Simulation summary

Q: What does DFT (LDA) give for Si5C [P3m1] (+0.8% biaxial strain in the (0001) plane)?
A: The average volume per atom is 16.5 A^3/atom.

Q: What does DFT-r2SCAN give for ordered Hg0.25Zn0.75S [Cm] (at 1.5 GPa)?
A: The average volume per atom is 20.6 A^3/atom.

Q: What does DFT-PBEsol give for BaCdSe2 [P63/mmc] (remark: doubtful)?
A: The static dielectric constant ε0 is 20.0.

Task: estimate the DFT-HSE06 result for In2Ge2O7 [P21/c].
Answer: ω_max(Γ) of the simulation cell 1072 cm-1

Task: estimate the DFT-r2SCAN result for AlZn2V [P4/mmm].
Answer: lowest optical-branch frequency at the BZ center (negative for an imaginary mode) 167.7 cm-1

Q: What does DFT-r2SCAN give for ordered In0.25Ga0.75P [R3m]?
A: The a is 3.932 Å, the cell length c is 38.70 Å, the density ρ is 4.306 g/cm^3 and the average nearest-neighbor distance is 2.378 Å.

Task: estimate the rVV10 result for ordered MoS0.25Te1.75 [P3m1] (-2% uniaxial strain along [0001]).
Answer: average volume per atom 25.0 A^3/atom

Task: estimate the TM result for Cu2SrSiSSe3 [P1].
Answer: calculated direct band gap 1.248 eV

Task: estimate the PET-MAD-S 1.6 (machine-learned potential) result for V2WTiGe2 [P4mm] (remark: without LO-TO splitting).
Answer: maximum zone-center phonon frequency (no LO-TO splitting) 330 cm-1

Q: What does DFT-PBEsol give for Sr2GaBiO6 [C2/m] (remark: doubtful)?
A: The mean electronic dielectric constant ε∞ is 5.936 and the direction-averaged n(0) is 2.436.

Q: What does TPSS give for MnSc2S2Se2 [P1]?
A: The magnetic moment per atom is 0.71 μ_B/atom.

Task: estimate the PET-OMat-S (machine-learned potential) result for Ti2MoCu [P4/mmm].
Answer: bulk elastic modulus 139 GPa

Q: What does DFT-r2SCAN give for MoAuAl [I4mm]?
A: The density ρ is 11.27 g/cm^3, the average nearest-neighbor distance is 2.763 Å, the a is 2.765 Å, the cell length c is 12.33 Å and the ⟨dNN⟩ (Mo site, 12-fold coordination) is 2.821 Å.

Task: estimate the DFT-HSE06 result for BaAu [P63/mmc].
Answer: C33 18.54 GPa, C44 3.97 GPa, ω_max(Γ) of the simulation cell 103.7 cm-1, Poisson's ratio (Hill) 0.337, longitudinal acoustic velocity (polycrystalline average) 2.040 km s⁻¹ and polycrystalline transverse sound velocity 1.012 km s⁻¹

Task: estimate the SevenNet-l3i5 (machine-learned potential) result for CsNdO2 [R-3m] (remark: without LO-TO splitting).
Answer: maximum zone-center phonon frequency (no LO-TO splitting) 416 cm-1

Task: estimate the DFT-PBEsol result for AlGa3P2Sb2 [P3m1] (-2% uniaxial strain along [11-20]).
Answer: electronic DOS in a window of about ±0.2 eV centered on the Fermi energy 0.059 states/eV per atom, energy difference ΔE with respect to the unstrained lattice 2.894 meV atom⁻¹ and uniaxial stress (+ tensile, − compressive) -1.890 GPa

Task: estimate the PET-MAD-S 1.6 (machine-learned potential) result for SnCN2 [P6_3/mmc].
Answer: average volume per atom 16.5 A^3/atom

Task: estimate the PET-OMAD-S (machine-learned potential) result for InZnCuTi [Pmmm].
Answer: formation energy per atom -0.12 eV atom⁻¹

Task: estimate the DFT (LDA) result for ZnHg2CdTe4 [P3m1].
Answer: lowest optical-branch frequency at the BZ center (negative for an imaginary mode) 18.88 cm-1

Task: estimate the DFT-r2SCAN result for Al2CdSeTe3 [P1] (+1.5% uniaxial strain along [010]).
Answer: lowest optical-branch frequency at the BZ center (negative for an imaginary mode) 53.26 cm-1, mean electronic dielectric constant ε∞ 6.665 and direction-averaged n(0) 2.582

Task: estimate the PET-OMAD-S+D3(BJ) (machine-learned potential) result for InGa7Se6S2 [P3m1].
Answer: VRH shear modulus G 23.73 GPa, aggregate Young's modulus Y (VRH) 59.42 GPa, C11 96.27 GPa, C12 30.43 GPa, C13 15.18 GPa and C33 59.73 GPa

Task: estimate the vdW-DF-C09 result for ordered Sn0.125Si0.875 [P-4m2] (+2.4% biaxial strain in the (001) plane) (remark: doubtful: the gap is so narrow that the bands may be crossed or inverted).
Answer: calculated band-gap energy 0.14 eV

Task: estimate the PBEsol+U result for TiScNO2 [I2_12_12_1].
Answer: calculated band-gap energy 1.65 eV

Q: What does DFT-HSE06 give for Ca2NaAsO [P4/mmm]?
A: The calculated band-gap energy is 1.72 eV.